Nb8Ta3 (space group #12) | DFT-r2SCAN | formation enthalpy 0.00 eV per atom
ordered Cd0.875Hg0.125Se0.875Te0.125 (space group #156) | DFT-HSE06 | formation enthalpy -0.67 eV per atom
ordered Hf0.25Zr0.5Ti0.25SiO4 (space group #115) | DFT-HSE06 | formation enthalpy -3.24 eV per atom
Hf3S4Te2 (space group #12) | rVV10 | formation enthalpy -1.35 eV per atom
In3Ag8 (space group #12) | DFT-PBEsol | formation enthalpy -0.06 eV per atom
ordered Mg0.25Zn0.75S0.25Se0.75 (space group #156) | DFT (LDA) (remark: doubtful: it includes the strain energy of another functional's geometry) | formation enthalpy -0.82 eV per atom
ordered Ga0.25Al0.75P0.25Sb0.75 (space group #38) | DFT-r2SCAN | formation enthalpy -0.32 eV per atom
Sc2AsPO6 (space group #160) | DFT-PBEsol | formation enthalpy -2.54 eV per atom
NiCu4Al5 (space group P4/mmm) | OFR2 (remark: doubtful: it includes the strain energy of another functional's geometry) | formation enthalpy -0.28 eV per atom
BiCdRbBr6 (space group #149) | PET-OMAD-S (machine-learned potential) | formation enthalpy -1.14 eV per atom
Al4NiRh2Ir (space group #166) | DFT-PBEsol | formation enthalpy -0.91 eV per atom
Ru3Cr (space group #59) | r2SCAN+rVV10 | formation enthalpy 0.09 eV per atom
Zr4SO3H4Br4 (space group R3m) | rev-vdW-DF2 | formation enthalpy -1.74 eV per atom
ordered Mg0.2Hg0.4Zn0.4Te (space group #119) | DFT-PBEsol | formation enthalpy -0.36 eV per atom
Sc4AgZn (space group P4/mmm) | DFT-HSE06 (remark: doubtful: it includes the strain energy of another functional's geometry) | formation enthalpy -0.19 eV per atom
InBiNa2Se4 (space group #10) | DFT-HSE06 | formation enthalpy -0.84 eV per atom
V12Ge3As (space group #202) | DFT-r2SCAN | formation enthalpy -0.42 eV per atom
theta-Al2O3 (space group C2/m) | revTPSS (remark: doubtful: it includes the strain energy of another functional's geometry) | formation enthalpy -3.06 eV per atom [observed: Al2O3 (rhombohedral, R-3c): formation enthalpy = -1675.7 kJ/mol, or -3.4735 eV/atom (298 K)]
Ag3CuTi4Zr4 (space group #107) | PET-OMat-S (machine-learned potential) | formation enthalpy -0.06 eV per atom
K4AuBr2Cl (space group P2/m) | DFT-r2SCAN | formation enthalpy -1.65 eV per atom
orthorhombic Cu2BaS2 | SevenNet-l3i5+D3(BJ) (machine-learned potential) | formation enthalpy -1.03 eV per atom
CsRbMgI4 (space group I4mm) | vdW-DF2 | formation enthalpy -1.62 eV per atom
LiSrHTa2O7 (space group #40) | DFT-HSE06 | formation enthalpy -2.74 eV per atom
Nb2MgCa3N6 (space group #1) | DFT-PBEsol | formation enthalpy -1.26 eV per atom
LiAuH2 (space group R-3m) | optB86b-vdW (remark: doubtful: it includes the strain energy of another functional's geometry) | formation enthalpy -0.24 eV per atom
Co4Mn2PdFe2 (space group #12) | DFT-PBEsol (remark: doubtful) | formation enthalpy 0.06 eV per atom
B1 ScSe | DFT (LDA) (remark: doubtful: it includes the strain energy of another functional's geometry) | formation enthalpy -1.76 eV per atom
In3Ga5As7Sb (space group Pm) | DFT-r2SCAN | formation enthalpy -0.35 eV per atom
Ta5NbMo6 (space group Immm) | r2SCAN+SOC (remark: doubtful: it includes the strain energy of another functional's geometry) | formation enthalpy -0.19 eV per atom
AuZr8 (space group #139) | DFT-HSE06 (remark: doubtful: it includes the strain energy of another functional's geometry) | formation enthalpy -0.04 eV per atom
Ti4CP2N (space group #164) | DFT-HSE06 (remark: doubtful: it includes the strain energy of another functional's geometry) | formation enthalpy -1.35 eV per atom
Rh3Mn2Sb (space group #164) | SevenNet-0 (machine-learned potential) | formation enthalpy -0.32 eV per atom